Simulation summary

Q: What does r²SCAN give for a random alloy of CaAl0.25Lu1.75O4 (Pnma)?
A: The volume per atom is 12.7 Å^3/atom.

Q: What does r²SCAN give for a random alloy of Ag2Zn0.75Fe0.25SiS4 (Pc)?
A: The volume per atom is 20.8 Å^3/atom.

Q: What does r²SCAN give for a random alloy of Nb3Te0.75Au0.25 (Pm-3n)?
A: The volume per atom is 18.2 Å^3/atom.

Task: estimate the r²SCAN result for a random alloy of LaSc0.25Lu0.75O3 (Pnma).
Answer: volume per atom 14.3 Å^3/atom

Task: estimate the r2SCAN+U result for a random alloy of Ti2.25V0.75O5 (P-1).
Answer: volume per atom 10.8 Å^3/atom

Q: What does r2SCAN+rVV10 give for CuAsBr (R-3m)?
A: The volume per atom is 22.9 Å^3/atom.

Q: What does r2SCAN+rVV10 give for a random alloy of Ag0.35Cu0.65GaTe2 (I-42d)?
A: The volume per atom is 28.0 Å^3/atom.

Q: What does r2SCAN+rVV10 give for a random alloy of Cu2CdSnTe3S (I-42m)?
A: The volume per atom is 27.3 Å^3/atom.

Q: What does r²SCAN give for a random alloy of Sr2.5Ca1.5IrO6 (R-3c)?
A: The volume per atom is 14.1 Å^3/atom.

Q: What does r²SCAN give for AgAl3As2Se2 (P-4m2)?
A: The volume per atom is 23.8 Å^3/atom.

Task: estimate the r²SCAN result for a random alloy of V0.25Zr0.75O2 (P2_1/c).
Answer: volume per atom 11.3 Å^3/atom

Q: What does r2SCAN+U give for a random alloy of ZnVAlO4 (I4_1/amd)?
A: The volume per atom is 10.0 Å^3/atom.